DFT results

Eu2Bi3 in Immm
functional: PBEsol
vt (polycrystal): 1.558 km s⁻¹
θD^el: 162.9 K

Ga2AlAs3 in Cmc21
functional: PET-OMAD-S+D3(BJ) (machine-learned potential)
vt (polycrystal): 2.696 km s⁻¹
θD^el: 318.5 K

Sr2AuCoSi2 in P-4m2
functional: PBEsol
remark: not the ground state
vt (polycrystal): 1.992 km s⁻¹
θD^el: 230.8 K

InAl2P2As in Imm2
functional: r2SCAN
vt (polycrystal): 3.420 km s⁻¹
θD^el: 399.4 K